compound  space group  system  theory  remark  result
Pb2Cu2ZnO2S2  I4/mmm  -  PBEsol  -  Debye temperature derived from elastic moduli 278.9 K
LaNiCuSi2  P4/nmm  -  r2SCAN  -  unit cell dimension a 4.115 Å; lattice parameter c 9.744 Å; calculated density 6.388 g/cm³; mean nearest-neighbour (NN) spacing 2.536 Å; shortest Cu–X distance (X in the first shell) 2.449 Å; d_max from Cu to its first coordination shell 2.449 Å
Tl2LiMnH6  P-3m1  -  HSE06  doubtful  computed Eg 1.20 eV
AgCdHgBSe4  I-4  +3% uniaxial strain along [100], other dimensions held  TASK  -  computed Eg 0.69 eV
TiSn3O8  Immm  +1% biaxial strain in the (001) plane  HSE06  -  computed minimum direct band gap 3.625 eV; mh* (harmonic average over directions) 1.539 m_0; E(ε) − E(0) 3.727 meV per atom; mean in-plane stress σ∥ (positive = tensile) 5.512 GPa
NiIn2SnO6  R3  -  HSE06  -  electron effective mass 0.24 m_0
SrMgSn2Se4  Cmmm  +3% biaxial strain in the (100) plane, other dimensions held  PET-OMAD-S (machine-learned potential)  -  E(ε) − E(0) 16.69 meV per atom; mean in-plane stress σ∥ (positive = tensile) 3.208 GPa
In2Al5P3Sb4  R3m  -  PET-OMat-S (machine-learned potential)  -  lowest zone-center optical phonon frequency (negative if imaginary) 26.78 cm^-1
Cu4Cd3PbBi4  P-43m  -  rSCAN  -  electronic density of states near the Fermi level (within about 0.4 eV) 0.332 states/eV per atom
MgV5O12  C2  +2% uniaxial strain along [100], other dimensions held  HSE06  -  max. atomic spin moment ms 2.207 μB; E(ε) − E(0) 1.798 meV per atom; uniaxial stress σ (positive in tension) 2.082 GPa
orthorhombic perovskite magnesium titanate  Pnma  -  PBEsol  -  electron effective mass 0.90 m_0
Mo2S2SeTe  -  sheet, +2.4% biaxial strain in its plane  r2SCAN+rVV10  doubtful  valence band maximum below the vacuum level 5.83 eV
Ag2GeS3  Cmc2_1  +0.8% biaxial strain in the (100) plane  r2SCAN  -  mh* (harmonic average over directions) 1.070 m_0; E(ε) − E(0) 0.598 meV per atom; mean in-plane stress σ∥ (positive = tensile) 0.600 GPa
SiHCl3  P6_3  at 2 GPa  rVV10  -  volume per atom 21.2 Å³ per atom
YInAl2N4  C2/m  -  PBEsol  -  volume per atom 10.8 Å³ per atom
BaAl2HfO6  R-3  -  r2SCAN  -  volume per atom 14.3 Å³ per atom
YbOCl  R-3m  -3% uniaxial strain along [11-20]  HSE06+D3  4f levels left out  computed Eg 6.08 eV
Sc2MnC2  C2/m  -  PET-OMat-S (machine-learned potential)  without LO-TO splitting  highest phonon wavenumber at q = 0 (without LO–TO splitting) 746 cm^-1
C8H8BrNO2  P2_1  +2.25% shear strain between [100] and [010]  HSE06+D3(BJ)  -  electron effective mass 4.05 m_0
tetragonal zircon bismuth vanadate  -  +1.2% biaxial strain in the (001) plane  PBEsol  -  mh* (harmonic average over directions) 0.802 m_0; E(ε) − E(0) 1.986 meV per atom; mean in-plane stress σ∥ (positive = tensile) 2.113 GPa
CsGaTe2  Ama2  -  r2SCANh  -  computed Eg 2.30 eV
Ti3VRu2Si4  Amm2  -1.5% uniaxial strain along [010]  PBEsol  -  magnetic moment per atom 0.06 μB/atom
CeSn  Cmcm  on the lattice of CeGa  optB88-vdW+SOC  -  electronic density of states near the Fermi level (within about 0.2 eV) 3.408 states/eV per atom; max. atomic spin moment ms 0.501 μB; maximum absolute local orbital moment 0.466 μB
AlBiS  C2/m  -  MS1  doubtful: it includes the strain energy of another functional's geometry  heat of formation -0.56 eV/atom
Ga2In2P3As  I-4m2  -  HSE06  -  E − E(Cmm2 ordering) 12.45 meV per atom
manganese monosilicide  Pm-3m  -  PBEsol  -  electronic density of states near the Fermi level (within about 0.2 eV) 0.969 states/eV per atom; Fermi velocity averaged over the Fermi surface 3.949 10⁵ m/s
Pd8Li  I4/mmm  on the lattice of Pd8Cu  PBEsol  -  K0 178 GPa
SrCd3Al2  P6/mmm  -  PBEsol  -  electronic density of states near the Fermi level (within about 0.2 eV) 0.353 states/eV per atom
Ti6CoCu  I4/mmm  -  r2SCAN  -  elastic constant C33 164.8 GPa; elastic constant C44 78.66 GPa; isotropic Poisson ratio (VRH) 0.310; aggregate compressional wave velocity VP 6.181 km s⁻¹; shear sound speed (polycrystalline) 3.241 km s⁻¹; Debye temperature derived from elastic moduli 435.2 K
Rb2Ag2HfTe4  C2/m  -  r2SCAN  -  Ag-site bond length averaged over the 6 nearest neighbours 2.867 Å
RhCo2Cu2Al  Imm2  -  HSE06  doubtful: it includes the strain energy of another functional's geometry  heat of formation -0.18 eV/atom
Sc5PAs4  Immm  -  PET-MAD-S 1.6 (machine-learned potential)  -  volume per atom 20.3 Å³ per atom